CaSeO3 (R-3) by DFT-r2SCAN → magnetic moment per atom 0.00 μB per atom
Zr7Sc (P-6m2) by DFT-r2SCAN → magnetic moment per atom 0.00 μB per atom
MgV2As2O8F2 (P1) by r2SCAN+U → magnetic moment per atom 0.00 μB per atom
Pd2NdO4 (I4_1/a) by DFT-r2SCAN (remark: 4f moments left out) → magnetic moment per atom 0.00 μB per atom
Cu4KSe3 (P4/mmm) by DFT-r2SCAN → magnetic moment per atom 0.00 μB per atom
Ga3Sr4Ge (Amm2) by DFT-r2SCAN → magnetic moment per atom 0.00 μB per atom
Cu2BaO2 (I4_1/amd) by r2SCAN+rVV10 → magnetic moment per atom 0.00 μB per atom
MgCa3O4 (Cmmm) by r2SCAN0 → magnetic moment per atom 0.00 μB per atom